Simulation summary

Ti2AlN(0001) [P63/mmc]/MgO(100) [Fm-3m] junction, lattice match 2 by r2SCAN+rVV10 -> shortest interatomic distance across the interface 2.47 angstrom, dipole-induced potential shift at the interface 2.67 eV
Cd(0001) [P63/mmc]/AlN(0001)A [P63mc] junction, lattice match 3 by r2SCAN+rVV10 -> shortest interatomic distance across the interface 2.21 angstrom, dipole-induced potential shift at the interface 0.842 eV
Pt(110) [Fm-3m]/BeS(110) [F-43m] junction by r2SCAN+rVV10 -> shortest interatomic distance across the interface 2.26 angstrom, dipole-induced potential shift at the interface 0.214 eV
Ag(110) [Fm-3m]/BaMgF4(010) [Cmc21] junction by r2SCAN+rVV10 -> shortest interatomic distance across the interface 2.42 angstrom, dipole-induced potential shift at the interface 0.865 eV
Au(110) [Fm-3m]/BaTiO3(100) [P4mm] junction, lattice match 4 by r2SCAN+rVV10 -> shortest interatomic distance across the interface 2.29 angstrom, dipole-induced potential shift at the interface 3.14 eV
P63/mmc PtSn(10-10) on Fm-3m MgO(100) by r2SCAN+rVV10 -> shortest interatomic distance across the interface 2.29 angstrom, dipole-induced potential shift at the interface 1.40 eV
Ti2C(110) [Fd-3m]/BaZrO3(110) [Pm-3m] junction, lattice match 2 by r2SCAN+rVV10 -> shortest interatomic distance across the interface 2.10 angstrom, dipole-induced potential shift at the interface 1.12 eV
Zr(10-10) [P63/mmc]/SrO(100) [Fm-3m] junction by r2SCAN+rVV10 -> shortest interatomic distance across the interface 2.14 angstrom, dipole-induced potential shift at the interface 3.19 eV
I4/mmm TiAl3(001) on Fm-3m CdO(100) by r2SCAN+rVV10 -> shortest interatomic distance across the interface 1.76 angstrom, dipole-induced potential shift at the interface 0.973 eV
Cr2AlC(0001) [P63/mmc]/AlGaN2(100) [Pmc21] [wurtzite (11-20)] junction by r2SCAN+rVV10 -> shortest interatomic distance across the interface 1.97 angstrom, dipole-induced potential shift at the interface 0.0353 eV
Os(10-10) [P63/mmc]/MgO(100) [Fm-3m] junction by r2SCAN+rVV10 -> shortest interatomic distance across the interface 2.25 angstrom, dipole-induced potential shift at the interface 2.09 eV
Co2FeSi(100) [Fm-3m]/SnF4(001) [I4/mmm] junction by r2SCAN+rVV10 -> shortest interatomic distance across the interface 1.94 angstrom, dipole-induced potential shift at the interface -2.73 eV